First-principles data

Crystal  Symmetry  Case  measured  Functional  Remark  Result
VW3S6Te2  Imm2  -  -  rev-vdW-DF2  -  D(E) averaged from about 0.4 eV below to about 0.4 eV above E_F 0.318 states/eV per atom
Cu4Zr4Si3Ge  Pm  -  -  TM  -  D(E) averaged from about 0.4 eV below to about 0.4 eV above E_F 0.446 states/eV per atom
VK2Br6  Fm-3m  ISPIN = 1  -  r²SCAN  -  D(E) averaged from about 0.4 eV below to about 0.4 eV above E_F 0.823 states/eV per atom
Y4CoIrPd  P2/m  -  -  HSE06  -  D(E) averaged from about 0.4 eV below to about 0.4 eV above E_F 0.430 states/eV per atom
Y3MgLi2S6  C2/m  -  -  HSEsol  -  D(E) averaged from about 0.4 eV below to about 0.4 eV above E_F 0.205 states/eV per atom
MnPt  Pmma  -  MnPt (P4/mmm): ordered moment = 4.3 μB (for Mn, atomically ordered)  MVS  -  D(E) averaged from about 0.4 eV below to about 0.4 eV above E_F 0.353 states/eV per atom; max. atomic spin moment m_s 4.104 μ_B
Co5NiGe3  P63/mcm  under 2 GPa pressure  -  GGA-PBEsol  -  D(E) averaged from about 0.4 eV below to about 0.4 eV above E_F 1.073 states/eV per atom; near-E_F spin polarization -15.90 %; max. atomic spin moment m_s 0.475 μ_B
GaCoRhTi  I-4m2  -  -  HSE06  -  D(E) averaged from about 0.4 eV below to about 0.4 eV above E_F 0.243 states/eV per atom; max. atomic spin moment m_s 1.666 μ_B
Y8Te3  R-3m  at 8 GPa  -  AM05  -  D(E) averaged from about 0.4 eV below to about 0.4 eV above E_F 1.029 states/eV per atom
IrCoTa2Ge2  Pmc21  (100)-plane biaxial strain: -1.2%  -  WC  doubtful: the average over energy may be far from the value at the Fermi level itself, and can even change the other way  D(E) averaged from about 0.4 eV below to about 0.4 eV above E_F 0.468 states/eV per atom
WNbC2  Pmm2  +3% axial strain in the [100] direction  -  BEEF-vdW  -  D(E) averaged from about 0.4 eV below to about 0.4 eV above E_F 0.547 states/eV per atom
VTiS2  P312  -  -  GGA-PBEsol  -  D(E) averaged from about 0.4 eV below to about 0.4 eV above E_F 0.686 states/eV per atom; relative energy vs. P-31m ordering -4.400 meV/atom
MoNbTi2Se8  Cm  (100)-plane biaxial strain: +1.5%  -  r2SCAN+rVV10  -  D(E) averaged from about 0.4 eV below to about 0.4 eV above E_F 0.395 states/eV per atom; near-E_F spin polarization 6.30 %; max. atomic spin moment m_s 0.991 μ_B
Gd3MgO  R-3m  -  -  SCAN+rVV10  -  D(E) averaged from about 0.4 eV below to about 0.4 eV above E_F 0.746 states/eV per atom; max. atomic spin moment m_s 7.086 μ_B
HgSn5Se6  C2/m  -  -  r²SCAN  -  D(E) averaged from about 0.4 eV below to about 0.4 eV above E_F 0.264 states/eV per atom
Ag2Au2Ti7Zr  I4mm  (001)-plane biaxial strain: +2.25%  -  LAK  -  D(E) averaged from about 0.4 eV below to about 0.4 eV above E_F 0.601 states/eV per atom